{"compound": "Ti₆TaAl₅", "space_group": "Cmmm, #65", "method": "r²SCAN", "orbital-resolved DOS at E_F for Ti 3d (eV⁻¹ per Ti atom)": 1.27, "orbital-resolved DOS at E_F for Ta 5d (eV⁻¹ per Ta atom)": 0.45, "orbital-resolved DOS at E_F for Al 3p (eV⁻¹ per Al atom)": 0.12}
{"compound": "Zr₂Ti₅Ni₂Zn", "space_group": "P4/mbm, #127", "method": "r²SCAN", "orbital-resolved DOS at E_F for Zr 4d (eV⁻¹ per Zr atom)": 1.08, "orbital-resolved DOS at E_F for Ti 3d (eV⁻¹ per Ti atom)": 1.02, "orbital-resolved DOS at E_F for Ni 3d (eV⁻¹ per Ni atom)": 0.29, "orbital-resolved DOS at E_F for Zn 3d (eV⁻¹ per Zn atom)": 0.014}
{"compound": "FeNiPt", "space_group": "Cc, #9", "method": "r²SCAN", "orbital-resolved DOS at E_F for Fe 3d (eV⁻¹ per Fe atom)": 0.59, "orbital-resolved DOS at E_F for Ni 3d (eV⁻¹ per Ni atom)": 0.77, "orbital-resolved DOS at E_F for Pt 5d (eV⁻¹ per Pt atom)": 0.32}
{"compound": "MgPd₇Sb₂As₂", "space_group": "I4/mmm, #139", "method": "r²SCAN", "orbital-resolved DOS at E_F for Pd 4d (eV⁻¹ per Pd atom)": 0.23, "orbital-resolved DOS at E_F for Sb 5s (eV⁻¹ per Sb atom)": 0.064, "orbital-resolved DOS at E_F for Sb 5p (eV⁻¹ per Sb atom)": 0.51, "orbital-resolved DOS at E_F for As 4s (eV⁻¹ per As atom)": 0.030, "orbital-resolved DOS at E_F for As 4p (eV⁻¹ per As atom)": 0.60}
{"compound": "CaFeNb₂N₄", "space_group": "Cmcm, #63", "method": "r²SCAN", "orbital-resolved DOS at E_F for Ca 3d (eV⁻¹ per Ca atom)": 0.030, "orbital-resolved DOS at E_F for Fe 3d (eV⁻¹ per Fe atom)": 0.50, "orbital-resolved DOS at E_F for Nb 4d (eV⁻¹ per Nb atom)": 0.29, "orbital-resolved DOS at E_F for N 2p (eV⁻¹ per N atom)": 0.083}
{"compound": "YPt6B2", "space_group": "P6/mmm", "method": "r²SCAN", "orbital-resolved DOS at E_F for Y 4d (eV⁻¹ per Y atom)": 0.24, "orbital-resolved DOS at E_F for Pt 5d (eV⁻¹ per Pt atom)": 0.25, "orbital-resolved DOS at E_F for B 2p (eV⁻¹ per B atom)": 0.16}
{"compound": "MnPd₅Zn₆", "space_group": "Immm, #71", "method": "r²SCAN", "orbital-resolved DOS at E_F for Mn 3d (eV⁻¹ per Mn atom)": 0.44, "orbital-resolved DOS at E_F for Pd 4d (eV⁻¹ per Pd atom)": 0.12, "orbital-resolved DOS at E_F for Zn 3d (eV⁻¹ per Zn atom)": 0.007}
{"compound": "HfMnAs₂", "space_group": "P-3m1, #164", "method": "r²SCAN", "orbital-resolved DOS at E_F for Hf 5d (eV⁻¹ per Hf atom)": 0.38, "orbital-resolved DOS at E_F for Mn 3d (eV⁻¹ per Mn atom)": 0.28, "orbital-resolved DOS at E_F for As 4s (eV⁻¹ per As atom)": 0.011, "orbital-resolved DOS at E_F for As 4p (eV⁻¹ per As atom)": 0.16}